Simulation summary

Q: What does RPBE ΔSCF on r2SCAN+rVV10 geometries give for a Cl atom (in ClMoO; bonded to Mo) of reacted MoOCl4 (split into ClMoO (on Ru) and 3 × Cl (on Ru)) on bare (0001)-oriented ruthenium surface (areal coverage of 0.99 per square nanometer) (remark: not checked against measurements; other products may be lower)?
A: The Cl 2p3/2 CLS vs. Mo-bonded Cl in gas-phase MoOCl₄ (WF of the adsorbate-free surface added) is -2.50 eV.

Task: estimate the HSE06 ΔSCF on r2SCAN+rVV10 geometries result for a Cl atom (in Cl2H2MoO2; bonded to Mo) of the adsorbed product of the step O-MoCl3(OH)* + H2O → O-MoCl2(OH)2* + HCl (earlier: MoCl5 binds at O-H and loses Cl as HCl, then H2O replaces the grafted group's Cl with OH, releasing HCl) on α-cristobalite SiO₂(101) with 4.9 Q³ silanols/nm² (areal coverage of 0.61 per square nanometer) (remark: not checked against measurements; the product may have lower forms).
Answer: Cl 2p3/2 core-level shift (CLS) from the line of Cl bound to H in gas-phase HCl -2.10 eV

Q: What does HSE06 ΔSCF on r2SCAN+rVV10 geometries give for a Cl atom (bonded to Zr, and to Hf of the surface; Cl-Zr 2.57 Å, Cl-surface Hf 2.62 Å) of intact adsorbed ZrCl4 on amorphous HfO₂ bearing 6.7 OH groups per square nanometer (areal coverage of 0.84 per square nanometer) (remark: not checked against measurements; one small patch, and a learned potential made the glass; a bond of the surface opens)?
A: The Cl 2p3/2 core-level shift (CLS) from the line of Cl bound to Zr in gas-phase ZrCl₄ is -2.61 eV.

Q: What does r2SCAN ΔSCF on r2SCAN+rVV10 geometries give for a Cl atom (in Cl2Si; bonded to Si; one of 2 alike) of reacted SiCl2 (turned into Cl2HOSi (with OH from the slab, on Al)) on amorphous Al₂O₃ bearing 7.2 OH groups per square nanometer (areal coverage of 0.90 per square nanometer) (remark: not checked against measurements; one small patch, and a learned potential made the glass; the surface is metastable, as it has a lower form; other products may be lower)?
A: The Cl 2p3/2 core-level shift (CLS) from the line of Cl bound to Si in gas-phase SiCl₂ is -1.90 eV, the Cl 2p3/2 binding-energy shift excluding final-state relaxation, relative to Cl bound to Si in gaseous SiCl₂ is -1.13 eV and the final-state contribution to the Cl 2p3/2 core-level shift relative to Cl bonded to Si in gas-phase SiCl₂ is -0.77 eV.